[HSE] orthorhombic Sc2PbSe4 (Pnma): theoretical band gap = 2.0 eV
[r²SCAN] orthorhombic Cu2SiS3 (Cmc2_1): lattice thermal conductivity in its best direction at 300 K by the Boltzmann equation in r2SCAN = 6.30 W/(m K)
[Boltzmann equation in r²SCAN+rVV10] orthorhombic MnCs2Te2 (Ibam) (remark: without scattering by spins): ratio of the best direction's lattice thermal conductivity to the worst's at 300 K by the Boltzmann equation in r2SCAN = 2.56, lattice thermal conductivity in its worst direction at 300 K by the Boltzmann equation in r2SCAN = 0.45 W/(m K), mean lattice thermal conductivity in r2SCAN with dispersion forces at 300 K = 0.712 W/(m K)
[r²SCAN] Fe2CoB2 (P4/mbm), (301) surface: surface energy = 2.8 J/m²
[an independent-particle absorption spectrum (r²SCAN, shifted to HSE06's gap)] tetragonal Al2SiTe (I-42d), gap: HSE06, wavelength: 589, thickness: 500: theoretical height of the onset of absorption above the band gap = 0.93 eV, refractive index at 589 nm = 3.52, birefringence at 589 nm = 0.006
[r²SCAN] monoclinic FeBi2O6 (C2/c): bulk modulus = 63 GPa
[r²SCAN] hexagonal AuSi (P6_3/mmc): density = 10.42 g/cm³, energy above competing phases = 226 meV/atom, cohesive energy = 3.83 eV/atom, states at Fermi level = 0.34 per eV per atom
[HSE] chalcopyrite NaPN2 (I-42d): theoretical band gap = 6.2 eV
[r²SCAN] orthorhombic Pt3La2Si5 (Ibam): phonon-limited resistivity at 300 K along the best direction in r2SCAN = 34.64 μΩ cm
[HSE] GeMo2O8 (P2/c): volume = 11 Å³ per atom
[r²SCAN] hexagonal ZnHf2N (P6_3/mmc): density = 11.66 g/cm³, energy above competing phases = 96 meV/atom, cohesive energy = 5.79 eV/atom, states at Fermi level = 0.37 per eV per atom
[r²SCAN] orthorhombic Fe5YB2(121) surface (Immm): surface energy = 2.3 J/m²